Within PBE, FeCo2NiB2 (space group #8) (+2% biaxial strain in the (001) plane, other dimensions held) is found to have a mean distance to the nearest neighbour of 2.096 Å and a shortest distance from Ni to its first shell of neighbours of 2.165 Å. NaNbO3 (space group R3m) (+1.2% biaxial strain in the (11-20) plane) was studied in PBE, where its energy relative to the unstrained cell equals 2.207 meV/atom and its mean in-plane stress, positive in tension equals 2.395 GPa.